[HSE06] tetragonal MnRbSe2(1 0 0) slab [I-4m2, #119], 5.9 Å film: E_vac − EF = 4.10 eV
[PBEsol] orthorhombic Al2PdPt2Zr3Mg(0 1 0) slab [Amm2, #38], 18.6 Å film: E_vac − EF = 3.96 eV
[PBEsol] monoclinic AlScGe(1 0 0) slab [C2/m, #12], 8.2 Å film: E_vac − EF = 3.32 eV
[PBEsol] hexagonal SnNi2Zr(11-20) slab [P6_3/mmc, #194], 10.6 Å film: E_vac − EF = 4.47 eV
[LDA] Sc6CN2, film with its surfaces parallel to the (100) planes, about 14 Å thick (on the ordered crystal's own axes), with Ga for the outermost Sc: E_vac − EF = 4.50 eV
[r2SCAN] orthorhombic Mo6WTa5(0 0 1) slab [Immm, #71], 13.5 Å film: E_vac − EF = 4.61 eV
[TASK] NbIr8 [I4/mmm], (110) surface, 11.6 Å film: E_vac − EF = 4.93 eV
[PBEsol] rhombohedral Sc2SiTe(10-10) slab [R-3m, #166], 3.4 Å film (remark: doubtful): E_vac − EF = 4.32 eV
[PBEsol] CaMgLa2 [P4mm], (110) surface, 5.2 Å film: E_vac − EF = 2.87 eV
[PBEsol] Ru2Ir2CuAl3 [R-3m], (11-20) surface, 6.3 Å film: E_vac − EF = 4.94 eV
[SG4] MgLa2 [P4/mmm], (110) surface, 7.9 Å film: E_vac − EF = 3.05 eV
[WC] CaCu2Si [P63/mmc], (10-10) surface, 7.0 Å film (remark: doubtful): E_vac − EF = 3.06 eV